amorphous gallium zinc oxide with an atomic Ga:Zn ratio of 1:5, O atom (bonded to 1 Ga and 3 Zn; 2.82 Å from the defect) at an O vacancy (charge 0; the missing O was bonded to 4 Zn; nearest metals Zn at 1.6 Å, Zn at 1.7 Å, Zn at 1.7 Å, Zn at 2.0 Å and Zn at 3.1 Å)
functional: r2SCAN meta-GGA
remark: not checked against measurements; a learned potential made the glass; with the core hole its sign may differ
initial-state O 1s core-level binding energy shift relative to the O average in the defect-free film: 0.10 eV
initial-state contribution to the O 1s binding energy shift, referenced to the same atom with no defect present: 0.07 eV

amorphous In-Ga-Zn oxide (In:Ga:Zn = 1:4:1), O atom (bonded to 1 In, 2 Ga and 1 Zn; 2.65 Å from the defect) at interstitial H (charge -1; as a hydroxyl; nearest metals Ga at 2.5 Å, In at 2.7 Å, In at 2.8 Å, In at 3.2 Å and Ga at 3.2 Å)
functional: r2SCAN meta-GGA
remark: not checked against measurements; a learned potential made the glass; metals trap two of the electrons, and in HSE06 such forms are almost never as stable as charge +1; without the cell's charged background, about 0.2 eV higher per unit of positive charge; with the core hole its sign may differ
initial-state O 1s core-level binding energy shift relative to the O average in the defect-free film: 0.38 eV
initial-state contribution to the O 1s binding energy shift, referenced to the same atom with no defect present: -0.19 eV

amorphous indium zinc oxide with an atomic In:Zn ratio of 2:1, O atom (bonded to 3 In and 1 Zn; 3.61 Å from the defect) at interstitial H (charge -1; as H on metal; nearest metals In at 1.9 Å, In at 1.9 Å, In at 2.5 Å, In at 3.1 Å and In at 3.4 Å)
functional: r2SCAN meta-GGA
remark: not checked against measurements; a learned potential made the glass; the structure isn't a minimum in HSE06; usually not the lowest form at this charge; includes a lasting rearrangement of the glass; without the cell's charged background, about 0.2 eV higher per unit of positive charge; with the core hole its sign may differ
initial-state O 1s core-level binding energy shift relative to the O average in the defect-free film: -0.17 eV
initial-state contribution to the O 1s binding energy shift, referenced to the same atom with no defect present: -0.17 eV

amorphous In-Ga oxide (In:Ga = 1:5), O atom (bonded to 3 Ga; 2.91 Å from the defect) at an O vacancy holding two H (charge +2; as one H on metal and a hydroxyl; the missing O was bonded to 3 Ga; nearest metals Ga at 1.9 Å, Ga at 1.9 Å, Ga at 3.1 Å, Ga at 3.8 Å and Ga at 3.9 Å)
functional: r2SCAN meta-GGA
remark: not checked against measurements; a learned potential made the glass; without the cell's charged background, about 0.2 eV higher per unit of positive charge; with the core hole its sign may differ
initial-state O 1s core-level binding energy shift relative to the O average in the defect-free film: 0.30 eV
initial-state contribution to the O 1s binding energy shift, referenced to the same atom with no defect present: 0.29 eV

amorphous gallium zinc oxide with an atomic Ga:Zn ratio of 5:1, O atom (bonded to 2 Ga and 1 Zn; 2.87 Å from the defect) at interstitial H (charge -1; as a hydroxyl; nearest metals Zn at 2.5 Å, Ga at 2.5 Å, Zn at 2.6 Å, Ga at 2.8 Å and Ga at 3.0 Å)
functional: r2SCAN meta-GGA
remark: not checked against measurements; a learned potential made the glass; metals trap two of the electrons; without the cell's charged background, about 0.2 eV higher per unit of positive charge; with the core hole its sign may differ
initial-state O 1s core-level binding energy shift relative to the O average in the defect-free film: -0.67 eV
initial-state contribution to the O 1s binding energy shift, referenced to the same atom with no defect present: -0.20 eV

In-Ga-Zn oxide (amorphous, 10:1:1 metal atomic ratio), O atom (bonded to 3 In; 3.36 Å from the defect) at an O vacancy (charge 0; the missing O was bonded to 3 In and 1 Zn; nearest metals In at 2.1 Å, In at 2.1 Å, Zn at 2.6 Å, In at 2.9 Å and Zn at 3.7 Å)
functional: r2SCAN meta-GGA
remark: not checked against measurements; a learned potential made the glass; with the core hole its sign may differ
initial-state O 1s core-level binding energy shift relative to the O average in the defect-free film: -0.47 eV
initial-state contribution to the O 1s binding energy shift, referenced to the same atom with no defect present: -0.01 eV

amorphous indium gallium oxide with an atomic In:Ga ratio of 1:2, O atom (bonded to 1 In and 2 Ga; 3.18 Å from the defect) at an O vacancy holding one H (charge +1; as H on metal; the missing O was bonded to 2 In and 1 Ga; nearest metals Ga at 1.9 Å, In at 2.7 Å, Ga at 3.0 Å, Ga at 3.2 Å and In at 3.2 Å)
functional: r2SCAN meta-GGA
remark: not checked against measurements; a learned potential made the glass; without the cell's charged background, about 0.2 eV higher per unit of positive charge; with the core hole its sign may differ
initial-state O 1s core-level binding energy shift relative to the O average in the defect-free film: 0.39 eV
initial-state contribution to the O 1s binding energy shift, referenced to the same atom with no defect present: -0.18 eV

In-Ga-Zn oxide (amorphous, 2:3:1 metal atomic ratio), O atom (bonded to 2 Ga and 1 Zn; 2.64 Å from the defect) at an O vacancy holding two H (charge +2; as one H on metal and a hydroxyl; the missing O was bonded to 1 In, 2 Ga and 1 Zn; nearest metals Ga at 1.8 Å, Ga at 2.3 Å, In at 2.4 Å, Zn at 2.8 Å and Ga at 3.4 Å)
functional: r2SCAN meta-GGA
remark: not checked against measurements; a learned potential made the glass; without the cell's charged background, about 0.2 eV higher per unit of positive charge; with the core hole its sign may differ
initial-state O 1s core-level binding energy shift relative to the O average in the defect-free film: 0.69 eV
initial-state contribution to the O 1s binding energy shift, referenced to the same atom with no defect present: 0.59 eV

amorphous indium gallium oxide with an atomic In:Ga ratio of 2:1, O atom (bonded to 3 In; 3.99 Å from the defect) at interstitial H (charge -1; as a hydroxyl; nearest metals Ga at 2.4 Å, In at 2.7 Å, In at 2.8 Å, Ga at 2.8 Å and In at 3.0 Å)
functional: r2SCAN meta-GGA
remark: not checked against measurements; a learned potential made the glass; it may ionize in a larger cell; metals trap two of the electrons, and in HSE06 such forms are almost never as stable as charge +1; without the cell's charged background, about 0.2 eV higher per unit of positive charge; with the core hole its sign may differ
initial-state O 1s core-level binding energy shift relative to the O average in the defect-free film: -0.43 eV
initial-state contribution to the O 1s binding energy shift, referenced to the same atom with no defect present: 0.16 eV

amorphous gallium zinc oxide with an atomic Ga:Zn ratio of 1:1, O atom (bonded to 2 Ga and 1 Zn; 3.75 Å from the defect) at an O vacancy holding one H (charge -1; as H on metal; the missing O was bonded to 2 Ga and 1 Zn; nearest metals Ga at 1.4 Å, Ga at 2.0 Å, Zn at 2.0 Å, Ga at 3.3 Å and Ga at 3.5 Å)
functional: r2SCAN meta-GGA
remark: not checked against measurements; a learned potential made the glass; metals trap two of the electrons; includes a lasting rearrangement of the glass; without the cell's charged background, about 0.2 eV higher per unit of positive charge; with the core hole its sign may differ
initial-state O 1s core-level binding energy shift relative to the O average in the defect-free film: 0.01 eV
initial-state contribution to the O 1s binding energy shift, referenced to the same atom with no defect present: -0.04 eV

amorphous In-Ga-Zn oxide (In:Ga:Zn = 1:3:6), O atom (neighbours Ga at 1.80 Å (which has 4 O), Zn at 1.91 Å (4 O), Zn at 1.92 Å (5 O); 3.78 Å from the defect) at an O vacancy (charge 0; the missing O was bonded to 2 Ga and 1 Zn; nearest metals Ga at 1.0 Å, Ga at 2.0 Å, Zn at 2.4 Å, Zn at 3.1 Å and Zn at 3.6 Å)
functional: r2SCAN meta-GGA
remark: not checked against measurements; a learned potential made the glass; with the core hole its sign may differ
initial-state O 1s core-level binding energy shift relative to the O average in the defect-free film: -0.24 eV
initial-state contribution to the O 1s binding energy shift, referenced to the same atom with no defect present: -0.70 eV